{"compound": "monoclinic GePRh", "space_group": "P21/c, #14", "method": "r2SCAN", "theoretical density [g/cm3]": 7.27, "atomization energy per atom [eV atom⁻¹]": 4.74, "density of states at the Fermi level [per eV per atom]": 0.205}
{"compound": "triclinic FeMg2O14P4Ru", "space_group": "P-1, #2", "method": "r2SCAN+rVV10", "volume per atom [Å³ per atom]": 11}
{"compound": "Mg2Cu", "space_group": "Fddd", "system": "(011) surface", "method": "r2SCAN", "γ_surf [J m⁻²]": 1.0}
{"compound": "hexagonal Nb2PSe2", "space_group": "P63/mmc, #194", "method": "r2SCAN", "G [GPa]": 28, "elastic modulus [GPa]": 72}
{"compound": "orthorhombic As3B5S3", "space_group": "Pna21, #33", "method": "r2SCAN+rVV10", "volume per atom [Å³ per atom]": 14}
{"compound": "rhombohedral AsBa6H6I3", "space_group": "R-3m, #166", "method": "r2SCAN", "volume per atom [Å³ per atom]": 28}
{"compound": "MnGaO3", "space_group": "P-1", "method": "r2SCAN", "bulk modulus K [GPa]": 200}
{"compound": "monoclinic ordered MgGa0.5Al0.5AsTe", "space_group": "Pm, #6", "method": "r2SCAN+rVV10", "enthalpy of formation [eV atom⁻¹]": -0.7}